Computed values

CsDyS2 (space group P63/mmc) by r2SCAN+rVV10 => enthalpy of formation -2.18 eV/atom
Y₅Cu₂Zn (space group No. 140) by DFT-r2SCAN => enthalpy of formation -0.17 eV/atom
TiVFe₄ (space group No. 216) by DFT-r2SCAN => enthalpy of formation -0.08 eV/atom
Tl₃TeBr₇ (space group No. 8) by r2SCAN+rVV10 => enthalpy of formation -0.66 eV/atom
NiPtGa₄ (space group No. 123) by DFT-r2SCAN => enthalpy of formation -0.47 eV/atom
Sr₂LaV₃O₉ (space group No. 12) by r2SCAN+U => enthalpy of formation -3.06 eV/atom
EuNiAtO₆ (space group No. 149) by r2SCAN+U => enthalpy of formation -1.35 eV/atom
Zr₃Fe₈Ge (space group No. 160) by DFT-r2SCAN => enthalpy of formation -0.16 eV/atom
americium tribromide (space group No. 63) by r2SCAN+rVV10 => enthalpy of formation -1.84 eV/atom
ScMnSi (space group No. 129) by DFT-r2SCAN => enthalpy of formation -0.65 eV/atom
tricobalt boride (space group No. 63) by DFT-r2SCAN => enthalpy of formation -0.10 eV/atom
CoMn₂S₄ (space group No. 74) by DFT-r2SCAN => enthalpy of formation -0.78 eV/atom
ordered W₀.₂₅Mo₀.₇₅TeSe (space group No. 156) by r2SCAN+rVV10 => enthalpy of formation -0.44 eV/atom
Cs2NaNiBr6 (space group P-3m1) by r2SCAN+U+rVV10 => enthalpy of formation -1.35 eV/atom
Sc₆Mg₅Sn (space group No. 65) by DFT-r2SCAN => enthalpy of formation -0.18 eV/atom
CaIn₂GaSn (space group No. 63) by DFT-r2SCAN => enthalpy of formation -0.27 eV/atom